Computed values

| Formula | Case | Method | Remark | Result |
|---|---|---|---|---|
| amorphous gallium-zinc oxide (2:1 Ga:Zn) | Ga atom (bonded to 5 O; 2.40 Å from the defect) at interstitial H (charge +1; as a hydroxyl; nearest metals Ga at 2.4 Å, Ga at 2.4 Å, Ga at 2.6 Å, Ga at 2.9 Å and Ga at 2.9 Å) | HSE06 on r2SCAN geometries | such values missed their lab check; a learned potential made the glass; includes a lasting rearrangement of the glass | NQCC C_Q for Ga-71 15.5 MHz |
| amorphous multicomponent oxide with In, Ga and Zn cations in a mole ratio of 1:4:1 | Ga atom (bonded to 4 O at 1.81 to 1.89 Å) (the lower in coupling of 2 such), pristine structure from quench run 8 | r²SCAN | such values missed their lab check; a learned potential made the glass | NQCC C_Q for Ga-71 -22.5 MHz; electric field gradient asymmetry parameter 0.24 |
| amorphous In-Ga oxide (In:Ga = 1:5) | Ga atom (bonded to 5 O; to 4 O without the defect; 3.80 Å from the defect) at an O vacancy holding one H (charge +1; as H on metal; the missing O was bonded to 3 Ga; nearest metals Ga at 1.8 Å, Ga at 2.0 Å, Ga at 2.1 Å, Ga at 3.1 Å and Ga at 3.6 Å) | LAK on r2SCAN geometries | such values missed their lab check; a learned potential made the glass | NQCC C_Q for Ga-71 -20.0 MHz |
| amorphous multicomponent oxide with In, Ga and Zn cations in a mole ratio of 3:1:1 | Ga atom (bonded to 4 O; 3.56 Å from the defect) at an O vacancy holding one H (charge -1; as H on metal; the missing O was bonded to 4 In; nearest metals In at 2.2 Å, In at 2.3 Å, In at 2.5 Å, In at 2.6 Å and Ga at 3.5 Å) | r²SCAN | such values missed their lab check; a learned potential made the glass; it may ionize in a larger cell; metals trap two of the electrons, and in HSE06 such forms are almost never as stable as charge +1; the sign means little, as η is near 1 | NQCC C_Q for Ga-71 24.9 MHz; electric field gradient asymmetry parameter 0.94 |
| amorphous gallium-zinc oxide (1:1 Ga:Zn) | Ga atom (bonded to 4 O; to 5 O without the defect; 1.95 Å from the defect) at an O vacancy (charge +2; the missing O was bonded to 2 Ga and 1 Zn; nearest metals Ga at 1.9 Å, Zn at 2.0 Å, Ga at 2.7 Å, Ga at 3.3 Å and Zn at 3.4 Å) | r²SCAN | such values missed their lab check; a learned potential made the glass | NQCC C_Q for Ga-71 -21.9 MHz; electric field gradient asymmetry parameter 0.70 |
| amorphous multicomponent oxide with In, Ga and Zn cations in a mole ratio of 3:2:1 | Ga atom (bonded to 4 O at 1.84 to 1.91 Å), pristine structure from quench run 6 | HSE06 on r2SCAN geometries | such values missed their lab check; a learned potential made the glass | NQCC C_Q for Ga-71 19.7 MHz |
| Ga<sub>2</sub>O<sub>3</sub> (amorphous) | Ga atom (bonded to 4 O at 1.83 to 1.87 Å) (the lower in coupling of 2 such), pristine structure from quench run 6 | HSE06 on r2SCAN geometries | such values missed their lab check; a learned potential made the glass | NQCC C_Q for Ga-71 -13.8 MHz |
| amorphous indium-gallium oxide (1:2 In:Ga) | Ga atom (neighbours O at 1.84, 1.94, 1.95 and 2.01 Å; H at 1.64 Å; nearest metal Ga at 3.06 Å; 1.64 Å from the defect) at an O vacancy holding one H (charge +1; as H on metal; the missing O was bonded to 1 In and 2 Ga; nearest metals Ga at 1.9 Å, In at 2.2 Å, Ga at 2.3 Å, Ga at 3.1 Å and Ga at 3.7 Å) | HSE06 on r2SCAN geometries | such values missed their lab check; a learned potential made the glass; the sign means little, as η is near 1 | NQCC C_Q for Ga-71 6.0 MHz; electric field gradient asymmetry parameter 0.95 |